DFT results

PBEsol run on FeMnPtNi (Pmmm), +3% biaxial strain in the (001) plane finished: net magnetization = 0.00 μB per atom
r²SCAN run on AlAuCo (P3m1) finished: net magnetization = 0.49 μB per atom